Calculated properties

formula; space group; case; theory; result
cadmium metastannate (CdSnO₃); No. 12; under biaxial strain of -1% in the (001) plane; LDA; "longest O bond length in the first coordination shell 2.185 Å; lattice strain Δd/d0 of the (001) planes 1.616 %"
NaAgCl2; P3m1; -; PBE; heat of formation -1.14 eV/atom
W4SSe7; Cm; -1.5% uniaxial strain along [100]; LDA; theoretical direct band gap 1.249 eV
Sr₂Pd₄As₂SbP; No. 99; +2.4% (100) biaxial strain, out-of-plane dimension fixed; r2SCAN; "mean density of states in a window of roughly ±0.2 eV centred on EF 0.436 states/eV per atom; E_strain 13.88 meV atom⁻¹; direction-averaged in-plane stress σip (positive for tension) 4.379 GPa"